SrCaPt$_{2}$Al (No. 44) was studied in HISS+SOC, where its electronic density of states near the Fermi level (within about 0.2 eV) equals 0.278 states/eV per atom.

Within r2SCAN meta-GGA, Ti$_{3}$NbCN$_{3}$ (No. 99) is found to have an electronic density of states near the Fermi level (within about 0.2 eV) of 0.389 states/eV per atom.

MoCo (No. 123) (-1% biaxial strain in the (001) plane) was studied in r2SCAN meta-GGA, where its electronic density of states near the Fermi level (within about 0.2 eV) equals 0.548 states/eV per atom, its average v$_{F}$ equals 6.193 10⁵ m/s, its energy difference ΔE with respect to the unstrained lattice equals 3.943 meV atom⁻¹ and its direction-averaged in-plane stress σ$_{ip}$ (positive for tension) equals -5.289 GPa.

Ru2SiGe3 (P3m1) (on the lattice of Sn2SiGe3) was studied in optPBE-vdW (remark: doubtful: a control may not isolate what it is meant to, or may not be quite as described), where its electronic density of states near the Fermi level (within about 0.2 eV) equals 0.740 states/eV per atom.

Nb$_{4}$W$_{3}$Al (No. 47) was studied in DFT (PBEsol), where its electronic density of states near the Fermi level (within about 0.2 eV) equals 0.554 states/eV per atom, its VRH shear modulus G equals 69.14 GPa, its isotropic Young's modulus in the Voigt–Reuss–Hill (VRH) scheme equals 187.8 GPa, its ν$_{H}$ equals 0.358, its polycrystalline longitudinal sound velocity equals 5.115 km s⁻¹ and its transverse wave speed c$_{T}$ in a polycrystalline solid equals 2.405 km s⁻¹.

Within WC, TaNb2N3 (P4/mmm) is found to have an electronic density of states near the Fermi level (within about 0.2 eV) of 0.779 states/eV per atom.

Within SG4, BaCaIr$_{2}$Ge$_{6}$ (No. 38) is found to have an electronic density of states near the Fermi level (within about 0.2 eV) of 0.371 states/eV per atom.

WCo$_{3}$Al$_{2}$ (No. 123) (+1.5% biaxial strain in the (001) plane) was studied in MS-PBEl, where its electronic density of states near the Fermi level (within about 0.2 eV) equals 0.432 states/eV per atom, its energy difference ΔE with respect to the unstrained lattice equals 6.817 meV atom⁻¹ and its direction-averaged in-plane stress σ$_{ip}$ (positive for tension) equals 6.127 GPa.

NbAu$_{3}$ (No. 123) was studied in WC, where its electronic density of states near the Fermi level (within about 0.2 eV) equals 0.570 states/eV per atom and its average v$_{F}$ equals 6.018 10⁵ m/s.

Within optB88-vdW, BaCu (Cmcm) (on the lattice of BaZn) is found to have an electronic density of states near the Fermi level (within about 0.2 eV) of 0.927 states/eV per atom and an average v$_{F}$ of 3.611 10⁵ m/s.

Within r2SCAN meta-GGA, LaRh2Zn3 (P6/mmm) (+2% uniaxial strain along [1-100]) is found to have an electronic density of states near the Fermi level (within about 0.2 eV) of 0.471 states/eV per atom, an energy difference ΔE with respect to the unstrained lattice of 1.513 meV atom⁻¹ and a σ (uniaxial, tension positive) of 1.460 GPa.

Within SCAN, TiWRuC (P-6m2) is found to have an electronic density of states near the Fermi level (within about 0.2 eV) of 0.461 states/eV per atom.

VNi$_{5}$ (No. 12) (+1% uniaxial strain along [001]) was studied in r²SCAN+rVV10, where its electronic density of states near the Fermi level (within about 0.2 eV) equals 0.984 states/eV per atom, its energy difference ΔE with respect to the unstrained lattice equals 0.824 meV atom⁻¹ and its σ (uniaxial, tension positive) equals 2.461 GPa.

MoRuAu (I4mm) was studied in optB88-vdW, where its electronic density of states near the Fermi level (within about 0.2 eV) equals 0.916 states/eV per atom and its average v$_{F}$ equals 2.426 10⁵ m/s.

Within optB88-vdW, BaPtZn2Ge (I4mm) is found to have an electronic density of states near the Fermi level (within about 0.2 eV) of 0.430 states/eV per atom.

LaYS$_{2}$ (No. 123) was studied in HISS, where its electronic density of states near the Fermi level (within about 0.2 eV) equals 0.424 states/eV per atom, its average v$_{F}$ equals 8.665 10⁵ m/s, its VRH shear modulus G equals 47.07 GPa, its isotropic Young's modulus in the Voigt–Reuss–Hill (VRH) scheme equals 121.3 GPa, its C11 equals 155.5 GPa and its C12 equals 102.8 GPa.

TaW4Ti (Cmm2) was studied in PBEsol+SOC, where its electronic density of states near the Fermi level (within about 0.2 eV) equals 0.844 states/eV per atom.

Sc$_{4}$RuIr$_{3}$ (No. 139) was studied in DFT-LDA, where its electronic density of states near the Fermi level (within about 0.2 eV) equals 0.314 states/eV per atom.

TiCuB (No. 63) was studied in DFT (PBEsol), where its electronic density of states near the Fermi level (within about 0.2 eV) equals 0.348 states/eV per atom, its VRH shear modulus G equals 140.5 GPa, its isotropic Young's modulus in the Voigt–Reuss–Hill (VRH) scheme equals 340.7 GPa, its ν$_{H}$ equals 0.212, its polycrystalline longitudinal sound velocity equals 7.770 km s⁻¹ and its transverse wave speed c$_{T}$ in a polycrystalline solid equals 4.696 km s⁻¹.

Within HSE06 hybrid DFT, scandium monoxide (No. 194) is found to have an electronic density of states near the Fermi level (within about 0.2 eV) of 0.253 states/eV per atom.

Within HSE06 hybrid DFT, CaYSb (No. 129) (on the lattice of CaScSb) is found to have an electronic density of states near the Fermi level (within about 0.2 eV) of 0.218 states/eV per atom.

W2Pt3 (I4/mmm) (on the lattice of Cr2Pt3) was studied in r2SCAN meta-GGA (remark: doubtful: it relaxed to a cell whose proportions differ from the given one's by over 8%), where its electronic density of states near the Fermi level (within about 0.2 eV) equals 0.718 states/eV per atom.

Within DFT (PBEsol), Au$_{2}$AgZn (No. 65) is found to have an electronic density of states near the Fermi level (within about 0.2 eV) of 0.291 states/eV per atom, an average v$_{F}$ of 9.421 10⁵ m/s, a VRH shear modulus G of 25.50 GPa, an isotropic Young's modulus in the Voigt–Reuss–Hill (VRH) scheme of 72.14 GPa, a polarization-averaged intraband plasma energy of 7.595 eV and a ⟨ρλ⟩ (orientational average) of 9.829 10⁻¹⁶ Ω m².

VAu (Cmmm) was studied in DFT (PBEsol), where its electronic density of states near the Fermi level (within about 0.2 eV) equals 1.131 states/eV per atom, its average v$_{F}$ equals 2.493 10⁵ m/s, its polarization-averaged intraband plasma energy equals 4.326 eV and its ⟨ρλ⟩ (orientational average) equals 8.382 10⁻¹⁶ Ω m².

Within optB88-vdW, Ru2RhAl3 (Cmmm) is found to have an electronic density of states near the Fermi level (within about 0.2 eV) of 0.650 states/eV per atom.

Within vdW-DF-cx, Ta$_{2}$WB$_{2}$ (No. 127) is found to have an electronic density of states near the Fermi level (within about 0.2 eV) of 0.225 states/eV per atom.

Within LAK, Cu3Au-type VPt$_{3}$ (-1% uniaxial strain along [111]) is found to have an electronic density of states near the Fermi level (within about 0.2 eV) of 0.820 states/eV per atom, a spin polarisation in the vicinity of the Fermi level of 43.75 %, a maximum spin magnetic moment on a single atom of 1.729 μ_B, an energy difference ΔE with respect to the unstrained lattice of 1.467 meV atom⁻¹ and a σ (uniaxial, tension positive) of -2.933 GPa. In experiments on unstrained VPt3 (phase not stated), the ordered moment is 1 μB (for V, 1.7 K, atomically ordered).

TaTi$_{2}$SiC$_{4}$ (No. 156) (-1.6% uniaxial strain along [0001]) was studied in DFT-LDA, where its electronic density of states near the Fermi level (within about 0.2 eV) equals 0.289 states/eV per atom, its energy difference ΔE with respect to the unstrained lattice equals 1.747 meV atom⁻¹ and its σ (uniaxial, tension positive) equals -2.852 GPa.

Within rev-vdW-DF2, Ge2SSe3 (Pm) is found to have an electronic density of states near the Fermi level (within about 0.2 eV) of 0.231 states/eV per atom.

Na$_{2}$MnSnSTe$_{3}$ (No. 8) was studied in PBEsol+SOC, where its electronic density of states near the Fermi level (within about 0.2 eV) equals 0.226 states/eV per atom, its maximum spin magnetic moment on a single atom equals 3.832 μ_B and its maximum absolute site-resolved orbital moment m$_{orb}$ equals 0.047 μ_B.

InGa$_{2}$BSb$_{4}$ (No. 6) was studied in DFT-LDA, where its electronic density of states near the Fermi level (within about 0.2 eV) equals 0.064 states/eV per atom.

Within HSE06 hybrid DFT, AuAgAl$_{2}$ (No. 123) is found to have an electronic density of states near the Fermi level (within about 0.2 eV) of 0.238 states/eV per atom.